Calculated properties

We ran LDA on YAg2Al2 in I4/mmm and found that its E_form is -0.36 eV/atom.
We ran GGA-PBEsol on NbAg3 in Pm-3m and found that its E_form is 0.56 eV/atom.
When FePtSe in P-3m1 is calculated with LDA (remark: doubtful: it includes the strain energy of another functional's geometry), the E_form is 0.07 eV/atom.
We ran GGA-PBEsol on BeCuGaSe3 in Cc and found that its E_form is -0.55 eV/atom.
We ran r²SCAN on In8NAs4Sb3 in R3m, No. 160 and found that its E_form is -0.16 eV/atom.
When Hf3Ni4Si4 in Immm, No. 71 is calculated with SevenNet-l3i5 (machine-learned potential), the E_form is -0.86 eV/atom.
When NbSn3S2Se6 in P3m1, No. 156 is calculated with SevenNet-0 (machine-learned potential) (remark: doubtful: it includes the strain energy of another functional's geometry), the E_form is -0.45 eV/atom.
We ran HSE on AgCu2Ga5 in Cm and found that its E_form is -0.01 eV/atom.
We ran RPA@PBEsol on Mn5Ge in R32, No. 155 (remark: not the ground state; doubtful: it includes the strain energy of another functional's geometry) and found that its E_form is -0.02 eV/atom.
We ran GGA-PBEsol on Ni2ZnSn4 in R-3m, No. 166 and found that its E_form is -0.21 eV/atom.
When Cu2HgSiSe2Te2 in Ama2, No. 40 is calculated with GGA-PBEsol, the E_form is -0.13 eV/atom.
We ran rVV10 on C7H7ClN2O in P-1, No. 2 and found that its E_form is -0.29 eV/atom.